Calculations on InGa3Al2Te6 [Cm] with HSE06+D3 yield an energy of mixing from Ga2AlTe3 and In2AlTe3 in the C2/m structure of 0.218 meV/atom.